{"formula": "surface reaction MoO2Br2_ads → MoOBr2_ads + O_ads on Mo(321) with 5.4 × 10¹⁴ cm⁻² of preadsorbed Si", "case": "lateral cell area: 1.11 nm²", "xc": "RPBE//rev-vdW-DF2", "apparent activation energy relative to the gas-phase reactant [eV]": -1.57, "transition-state destabilisation relative to the clean surface, both energies referenced to the gas (positive = less stable) [eV]": 2.62}